Computed values

r2SCAN+rVV10 gives layered hexagonal GaN doped with 33.3 cat% In, held flat (in-plane cell vectors of the wurtzite phase's (0001) plane scaled by +1% biaxial strain, one special quasi-random Ga32In16N48 cell) a volume per cation site of 24.66 Å^3, a c/a lattice parameter ratio of 1.544 and a mean in-plane stress (tensile positive) of -12.0 GPa.
ωB97M-V//ωB97X-D3(BJ) predicts that gaseous Ta(OEt)3 (name: triethoxotantalum) has an energy change on structural relaxation of the cation after vertical ionization of -0.15 eV.
r2SCAN+rVV10 gives atomic O adsorbed on GaAs(100)-(2×2), ending in As dimers with one H each (coverage 0.78 per nm², reacted: OH (with H from the surface, on As)) (remark: not checked against measurements; other products may be lower) a reactive chemisorption energy, gas-phase reference (negative = exothermic) of -4.93 eV.
rev-vdW-DF2 predicts that H2S adsorbed on Ru(0001)-(2×2)-O with 0.25 ML O in hcp hollows (adsorbed without dissociation, 0.99/nm²) has a shortest S-Ru bond length between adsorbate and surface of 2.40 Å.
HSE06 predicts that substitutional N on the O site in ordered Hf0.5Zr0.5O2 [No. 7] (polar orthorhombic phase, Hf and Zr in alternate (001) planes, charge 0, spin 1/2, on the O site with 2 Hf and 1 Zr at a mean 2.11 Å, about C1 symmetry, nucleus: Hf with 6 O at 2.04 to 2.24 Å and 1 N at 2.18 Å, 2.18 Å from the atom with the most spin) (remark: this charge is never the stable one) has a spin density integrated over the atom's Voronoi cell of -0.006 electrons, a local s-channel spin population (PAW-sphere projection) of -0.001 electrons and a d-orbital spin population in the atom's PAW sphere of -0.008 electrons.
HSE06 on r2SCAN+rVV10 geometries gives monoclinic (P21/c) HfO2 (clamped to the polar phase's (011) plane at +1% biaxial strain, in its own lowest orientation) (remark: not checked against measurements) a ΔE vs. polar Pca21 film of 65.8 meV per formula unit.
r2SCAN+rVV10 predicts that an individual zinc atom adsorbed on Si(111) whose outermost atoms are each terminated by one hydrogen atom (no chemical reaction with the support) (remark: this method missed its lab check) has an energy released on adsorbing a free atom from vacuum (positive if exothermic) of 0.10 eV.
B2GP-PLYP-D3(BJ)//ωB97X-D3(BJ) gives gaseous ZrMeCl (name: chloro(methyl)zirconium) (remark: not checked against measurements; a ground state's spin is unsure; spin-contaminated) an EA_v of 0.82 eV and an adiabatic electron affinity E_ea of 1.00 eV.
ωB97X-D3(BJ) predicts that gaseous POF2⁺ (singlet, cation of: difluorooxophosphorus) has an E_ZPE of 0.299 eV.
LAK ΔSCF on r2SCAN geometries predicts that a Ga atom (neighbours O at 1.80, 1.84, 1.88 and 1.89 Å; nearest metal Ga at 2.71 Å) in non-crystalline InGaZnO4 (no defects, quench #7) (remark: not checked against measurements; a learned potential made the glass) has a ΔE_B(Ga 2p) with respect to the pristine-film Ga average of 0.64 eV.
r2SCAN ΔSCF on r2SCAN+rVV10 geometries gives a Si atom (bonded to 3 H and Cl, and to O of the surface) of intact adsorbed SiH3Cl on amorphous Al2O3 surface with OH at an areal density of 7.2 nm⁻² (0.90 nm⁻² coverage) (remark: not checked against measurements; one small patch, and a learned potential made the glass; the surface is metastable, as it has a lower form; a bond of the surface opens) a Si 2p3/2 CLS (reference: Si bonded to 3 H and Cl in SiH3Cl gas) of -1.53 eV, an initial-state part of the Si 2p3/2 shift (relative to Si bonded to 3 H and Cl in gaseous SiH3Cl) of -0.40 eV and a final-state (screening) part of the Si 2p3/2 shift (relative to Si bonded to 3 H and Cl in gaseous SiH3Cl) of -1.13 eV.
optB88-vdW//r2SCAN+rVV10 predicts that HfI4 adsorbed on a-TiO2 slab with 4.1 surface OH per nm² (surface cell area 1.46 nm²) (remark: not checked against measurements; one patch of a glass that a learned potential made) has an adsorption energy of the intact molecule, negative when bound of -2.10 eV.
ωB97M-V//ωB97X-D3(BJ) gives the separation of the isolated, weakly bound cluster anion CH2ClCH2Cl⁻ into CH2ClCH2 and Cl⁻ (parent molecule: 1,2-dichloroethane) (remark: not checked against measurements) a D(0 K) of 0.51 eV.
r2SCAN+rVV10//rev-vdW-DF2 predicts that *C2H5 → *C2H4 + *H on NbSi2(10-12) (Si-terminated) (remark: the same calculation in rev-vdW-DF2 missed its lab check; the barrier may be too low, as DFT didn't follow the whole path) has a reaction barrier measured from the adsorbed reactant of 1.61 eV.
LAK with a full core hole on r2SCAN geometries gives an O atom (neighbours Ga at 1.90 Å (which has 4 O), Zn at 1.99 Å (4 O), In at 2.23 Å (6 O), In at 2.27 Å (5 O)) in amorphous In-Ga-Zn oxide (In:Ga:Zn = 2:1:2) (defect-free, quenched sample 4, rearranged to a lower form, 1 eV broadening, energy scale calibrated to ZnO's measured peak) (remark: not checked against measurements; a learned potential made the glass) an O K-edge XANES peak height (absolute cross section, peak 1 of 2) of 0.97 Mb and an oxygen K-edge photoabsorption cross section at peak 2 of 2 of 1.08 Mb.
a collision-limit estimate on r2SCAN-D4//PBE0-D3(BJ) predicts that the gas-phase reaction [Li(NEtMe)]2 → 2 Li(NEtMe) (remark: not checked against measurements) has a log₁₀ of the upper-bound high-pressure-limit rate coefficient in s⁻¹ at 200 °C of -4.4, a log₁₀ of the upper-bound high-pressure-limit rate coefficient in s⁻¹ at 300 °C of -0.2 and a log₁₀ of the upper-bound high-pressure-limit rate coefficient in s⁻¹ at 400 °C of 2.7.